Q: What does DFT (PBEsol) give for MgCo6Si6 [P6/mmm]?
A: The formation energy is -0.6 eV per atom.